1. Sc18Sn4N17 [P4/mmm]: r2SCAN+rVV10 formation energy -1.95 eV per atom
2. In3GaN4 [Pmn21, #31]: r2SCAN+rVV10 density ρ 6.82 g cm⁻³, ΔE vs. competing phases 14 meV/atom, crystal binding energy relative to isolated atoms 4.05 eV per atom
3. Ni(BF4)F [P4/n, #85], ion: F, by: vacancy, directions: 3: r2SCAN+U (on a learned potential's structures, which DFT didn't relax again where its forces were small, with any size correction from that potential's own relaxations) 3D F vacancy migration barrier 1.12 eV
4. β-magnesium sulfate: PBE0 magnetic moment 0.00 μB/atom
5. InSe (indium monoselenide) [Pnnm, #58], (121) facet: r2SCAN meta-GGA E_surf 0.45 J m-2
6. CsBe2ScAl6V2O18 [R-3m, #166], compare: mixture: DFT-LDA DFT-LDA atomic volume 10.87 Å³/atom, formation energy in the local density approximation -3.158 eV per atom
7. Mn2AgAl [P4/mmm, #123]: r2SCAN meta-GGA average volume per atom 15.4 Å³/atom
8. Co12Zn4N3 [Im-3m, #229]: r2SCAN meta-GGA magnetic moment 0.78 μB/atom
9. NbVB3 [Cmcm]: r2SCAN meta-GGA average volume per atom 9.2 Å³/atom
10. FeRh2Zn [P4/mmm, #123]: r2SCAN meta-GGA B_0 208 GPa
11. YPd4Cu6Au2(100) surface [Immm, #71]: r2SCAN meta-GGA E_surf 1.52 J m-2
12. Mg3(AsO4)2 [Cmce]: HSE06 hybrid DFT magnetic moment 0.00 μB/atom
13. GaTi14Sn4RuO40 [P-1, #2]: r2SCAN meta-GGA maximum local magnetic moment 1.56 μ_B, J_s 0.00 T, lowest energy among non-FM spin configurations, referenced to FM -1 meV per magnetic atom
14. KVO3 (potassium metavanadate) [Pbcm, #57]: r2SCAN+U+rVV10 formation energy -2.41 eV per atom; vs lab value: formation enthalpy = -1170 kJ/mol (orthorhombic)
15. CrPt4Ga2 [Ibam, #72]: r2SCAN meta-GGA maximum local magnetic moment 3.21 μ_B, J_s 0.00 T, absolute value of the spin polarization at E_F 0.00 %, lowest energy among non-FM spin configurations, referenced to FM -177.9 meV per magnetic atom
16. MgNiAl6V8O32 [R3, #146]: r2SCAN+rVV10 formation energy -2.60 eV per atom